DFT results

At the DFT-HSE06 level, the point defect Mn_Ga in InGaZnO₄ (P2/m) (Ga and Zn ordered in rows, charge +2, spin 1, about Cs symmetry, nucleus: In with 6 O at 2.13 to 2.28 Å, 3.61 Å from the atom with the most spin, mean of 2 alike) (remark: the isotropic part lacks core polarization) shows an isotropic hyperfine coupling constant a_iso for ¹¹⁵In of 5.62 MHz and an anisotropic ¹¹⁵In hyperfine interaction constant b (A∥ = a + 2b) of 1.28 MHz. According to DD-PBE0 on HSE06 geometries, the (F_O + N_O) complex in bixbyite In₂O₃ (Ia3̄) (charge +1, spin 1/2, about C1 symmetry, nucleus: In with 5 O at 2.13 to 2.26 Å and 1 N at 2.20 Å, 2.2 Å from the atom with the most spin) (remark: the isotropic part lacks core polarization) has an isotropic hyperfine coupling constant a_iso for ¹¹⁵In of -149 MHz and an anisotropic ¹¹⁵In hyperfine interaction constant b (A∥ = a + 2b) of -3.36 MHz.